{"compound": "CF2 adsorbed on Mo(110)-(2×1)-O with 0.5 ML O in threefold hollows", "system": "0.89 intact molecules per nm²", "method": "r2SCAN+rVV10", "shortest interfacial F-Mo bond, adsorbate F to substrate Mo [Å]": 2.40, "shortest interfacial C-Mo bond, adsorbate C to substrate Mo [Å]": 2.11, "largest change in C-F bond length on adsorption [Å]": 0.131}
{"compound": "HF adsorbed on bare β-Mo2N(001)", "system": "coverage 0.69 per nm², intact", "method": "rev-vdW-DF2", "remark": "the surface is metastable, as it has a lower form", "shortest interfacial F-Mo bond, adsorbate F to substrate Mo [Å]": 2.42}